Computed values

formula & system & functional & remark & result \\
\hline
amorphous In-Ga-O with In:Ga = 3:1 & 13 O atoms (those within 4 Å of the defect) at an O vacancy (charge +2; the missing O was bonded to 2 In and 1 Ga; nearest metals Ga at 2.1 Å, In at 2.5 Å, In at 2.7 Å, In at 3.1 Å and In at 3.2 Å) & DFT (r2SCAN) & not checked against measurements; a learned potential made the glass; without the cell's charged background, about 0.2 eV higher per unit of positive charge & average initial-state O 1s core-level binding energy shift relative to the same atoms in the defect-free structure 0.07 eV \\
amorphous Ga-Zn-O with Ga:Zn = 1:1 & 10 O atoms (those within 4 Å of the defect) at an O vacancy holding one H (charge +1; as H on metal; the missing O was bonded to 1 Ga and 2 Zn; nearest metals Ga at 1.7 Å, Zn at 2.0 Å, Zn at 2.2 Å, Zn at 2.9 Å and Zn at 3.8 Å) & DFT (r2SCAN) & not checked against measurements; a learned potential made the glass; without the cell's charged background, about 0.2 eV higher per unit of positive charge & average initial-state O 1s core-level binding energy shift relative to the same atoms in the defect-free structure 0.29 eV \\
amorphous In-Ga oxide (In:Ga = 1:1) & 13 non-hydroxyl O atoms (those within 4 Å of the defect) at interstitial H (charge +1; as a hydroxyl; nearest metals Ga at 2.4 Å, Ga at 2.5 Å, Ga at 2.5 Å, Ga at 2.6 Å and In at 3.2 Å) & DFT (r2SCAN) & not checked against measurements; a learned potential made the glass; without the cell's charged background, about 0.2 eV higher per unit of positive charge & average initial-state O 1s core-level binding energy shift relative to the same atoms in the defect-free structure 0.13 eV \\
amorphous multicomponent oxide with In, Ga and Zn cations in a mole ratio of 3:1:1 & 12 O atoms (those within 4 Å of the defect) at an O vacancy holding one H (charge -1; as H on metal; the missing O was bonded to 2 In and 2 Zn; nearest metals Zn at 1.7 Å, In at 2.2 Å, Zn at 2.3 Å, In at 2.6 Å and Zn at 3.7 Å) & DFT (r2SCAN) & not checked against measurements; a learned potential made the glass; it may ionize in a larger cell; metals trap two of the electrons, and in HSE06 such forms are almost never as stable as charge +1; without the cell's charged background, about 0.2 eV higher per unit of positive charge & average initial-state O 1s core-level binding energy shift relative to the same atoms in the defect-free structure -0.20 eV \\
amorphous Ga-Zn-O with Ga:Zn = 5:1 & 11 non-hydroxyl O atoms (those within 4 Å of the defect) at interstitial H (charge +1; as a hydroxyl; nearest metals Ga at 2.3 Å, Ga at 2.3 Å, Ga at 2.5 Å, Ga at 3.3 Å and Ga at 3.3 Å) & DFT (r2SCAN) & not checked against measurements; a learned potential made the glass; without the cell's charged background, about 0.2 eV higher per unit of positive charge & average initial-state O 1s core-level binding energy shift relative to the same atoms in the defect-free structure 0.14 eV \\
amorphous In-Ga-Zn oxide (In:Ga:Zn = 10:1:1) & 10 O atoms (those within 4 Å of the defect) at an O vacancy holding one H (charge +1; as H on metal; the missing O was bonded to 3 In and 1 Ga; nearest metals Ga at 1.8 Å, In at 2.2 Å, In at 2.5 Å, In at 2.8 Å and In at 3.6 Å) & DFT (r2SCAN) & not checked against measurements; a learned potential made the glass; the structure isn't a minimum in HSE06; without the cell's charged background, about 0.2 eV higher per unit of positive charge & average initial-state O 1s core-level binding energy shift relative to the same atoms in the defect-free structure 0.08 eV \\
amorphous In-Ga-O with In:Ga = 1:5 & 13 non-hydroxyl O atoms (those within 4 Å of the defect) at interstitial H (charge +1; as a hydroxyl; nearest metals Ga at 2.5 Å, In at 2.6 Å, Ga at 2.6 Å, Ga at 2.7 Å and In at 2.8 Å) & DFT (r2SCAN) & not checked against measurements; a learned potential made the glass; without the cell's charged background, about 0.2 eV higher per unit of positive charge & average initial-state O 1s core-level binding energy shift relative to the same atoms in the defect-free structure 0.18 eV \\
amorphous InGaZnO4 (cooled at 3 K/ps) & 96 O atoms, defect-free, quenched sample 6 & DFT (r2SCAN) & not checked against measurements; a learned potential made the glass & mean initial-state O 1s core-level shift (CLS) of the 6 sites with 1 In and 3 Zn nearest neighbours, relative to the mean binding energy of all O sites 0.03 eV \\
amorphous In-Zn-O with In:Zn = 1:3 & 19 O atoms (those within 4 Å of the defect) at an O vacancy with one H 4.1 Å away (charge -1; as H on metal; the missing O was bonded to 1 In and 3 Zn; the metals nearest to the vacant site are In at 1.4 Å, Zn at 1.8 Å, Zn at 2.1 Å, Zn at 2.7 Å and Zn at 3.3 Å) & DFT (r2SCAN) & not checked against measurements; a learned potential made the glass; it may ionize in a larger cell; metals trap two of the electrons, and in HSE06 such forms are almost never as stable as charge +1; without the cell's charged background, about 0.2 eV higher per unit of positive charge & average initial-state O 1s core-level binding energy shift relative to the same atoms in the defect-free structure -0.15 eV \\
amorphous In-Zn-O with In:Zn = 5:1 & 12 O atoms (those within 4 Å of the defect) at an O vacancy holding one H (charge +1; as H on metal; the missing O was bonded to 3 In; nearest metals In at 2.1 Å, In at 2.3 Å, In at 2.4 Å, Zn at 3.1 Å and In at 3.8 Å) & DFT (r2SCAN) & not checked against measurements; a learned potential made the glass; without the cell's charged background, about 0.2 eV higher per unit of positive charge & average initial-state O 1s core-level binding energy shift relative to the same atoms in the defect-free structure 0.15 eV \\
amorphous In-Zn oxide (In:Zn = 2:1) & 13 non-hydroxyl O atoms (those within 4 Å of the defect) at interstitial H (charge -1; as a hydroxyl; nearest metals In at 2.4 Å, In at 2.5 Å, Zn at 2.6 Å, In at 2.7 Å and In at 2.8 Å) & DFT (r2SCAN) & not checked against measurements; a learned potential made the glass; it may ionize in a larger cell; metals trap two of the electrons, and in HSE06 such forms are almost never as stable as charge +1; includes a lasting rearrangement of the glass; without the cell's charged background, about 0.2 eV higher per unit of positive charge & average initial-state O 1s core-level binding energy shift relative to the same atoms in the defect-free structure -0.02 eV \\
amorphous In-Ga-Zn oxide (In:Ga:Zn = 5:1:3) & 11 non-hydroxyl O atoms (those within 4 Å of the defect) at interstitial H (charge +1; as a hydroxyl; nearest metals Zn at 2.3 Å, Zn at 2.4 Å, Zn at 2.6 Å, In at 2.8 Å and Zn at 3.0 Å) & DFT (r2SCAN) & not checked against measurements; a learned potential made the glass; without the cell's charged background, about 0.2 eV higher per unit of positive charge & average initial-state O 1s core-level binding energy shift relative to the same atoms in the defect-free structure 0.15 eV \\
amorphous multicomponent oxide with In, Ga and Zn cations in a mole ratio of 1:4:1 & 14 O atoms (those within 4 Å of the defect) at an O vacancy holding one H (charge +1; as H on metal; the missing O was bonded to 1 In and 3 Ga; nearest metals Ga at 1.9 Å, Ga at 2.1 Å, Ga at 2.5 Å, In at 2.5 Å and Ga at 3.2 Å) & DFT (r2SCAN) & not checked against measurements; a learned potential made the glass; without the cell's charged background, about 0.2 eV higher per unit of positive charge & average initial-state O 1s core-level binding energy shift relative to the same atoms in the defect-free structure 0.19 eV \\